Computed values

| compound | method | transition-state entropy at 298 K and 1 bar (relative to the separated reactants, triplet path) [J/(mol K)] | zero-point contribution to the transition-state enthalpy (relative to the separated reactants, triplet path) [kJ/mol] |
|---|---|---|---|
| gas-phase oxidative addition CuCp + SiH4 → CuH(SiH3)Cp | ωB97X-D3(BJ) | -95.1 | -5.3 |